DFT results

GGA-PBEsol predicts that Sc$_{2}$ZnIn (Fm$\bar{3}$m, cubic) has an atomic volume of 19.9 Å³/atom.

HSE12s gives Ti5Si (R32) a lowest zone-centre optic mode frequency (negative when imaginary) of 126.7 cm-1.